First-principles data

gas-phase EI fragmentation SbOBr + e⁻ → [SbBr]⁺ + O + 2e⁻ by CCSD(T)//ωB97X-D3(BJ) (remark: not checked against measurements) -> E_th (thermochemical, 0 K) 12.71 eV
gas-phase EI fragmentation SnHF₂ + e⁻ → [SnHF]⁺ + F + 2e⁻ by r2SCAN-D4//ωB97X-D3(BJ) (remark: not checked against measurements) -> E_th (thermochemical, 0 K) 12.93 eV
gas-phase electron-impact dissociative ionization ZrCl₄(NH₃) + e⁻ → NH₃⁺ + ZrCl₄ + 2e⁻ by r2SCAN-D4//ωB97X-D3(BJ) (remark: not checked against measurements) -> E_th (thermochemical, 0 K) 10.84 eV
the gas-phase dissociative ionization e⁻ + Si(OSiH3) → Si⁺ + SiH3O + 2 e⁻ by ωB97M-V//ωB97X-D3(BJ) (remark: not checked against measurements) -> E_th (thermochemical, 0 K) 13.12 eV
gas-phase DEA reaction SbF₄ + e⁻ → SbF₃⁻ + F by r2SCAN-D4//ωB97X-D3(BJ) (remark: not checked against measurements) -> E_th (thermochemical, 0 K) 0.85 eV
gas-phase ion-pair formation e⁻ + Zr(OMe)4(NH3) → Zr(OMe)3(NH3)⁺ + OCH3⁻ + e⁻ by ωB97M-V//ωB97X-D3(BJ) (remark: not checked against measurements) -> E_th (thermochemical, 0 K) 7.64 eV
gas-phase ion-pair formation e⁻ + InCl(OMe) → In(OMe)⁺ + Cl⁻ + e⁻ by r2SCAN-D4//ωB97X-D3(BJ) (remark: not checked against measurements) -> E_th (thermochemical, 0 K) 6.90 eV
the gas-phase dissociative ionization e⁻ + RhBr4 → RhBr3⁺ + Br + 2 e⁻ by B2GP-PLYP-D3(BJ)//ωB97X-D3(BJ) (remark: not checked against measurements; a ground state's spin is unsure) -> E_th (thermochemical, 0 K) 10.96 eV